Compound, System, Functional, Remark, Result
polar o-HfO2 co-doped on the cation sublattice with Ca (3.12%) and Nb (6.25%), "zero stress, single Hf29Nb2CaO64 SQS, single domain, axis 1 ∥ long axis, axis 3 ∥ P (fluorite reference)", DFT (r2SCAN), not checked against measurements, elastic constant C11 366 GPa; elastic constant C22 403 GPa; elastic constant C33 396 GPa; elastic constant C23 129 GPa; elastic constant C13 105 GPa; elastic constant C12 139 GPa
wurtzite AlN doped with 25% Sc on the cation sites, "single-domain (0001) epitaxial film, +3% biaxial strain, alloy modeled by one Al36Sc12N48 SQS", DFT (LDA), not checked against measurements, elastic constant C11 300 GPa; elastic constant C12 136 GPa; elastic constant C13 134 GPa; elastic constant C33 148 GPa; elastic constant C44 125 GPa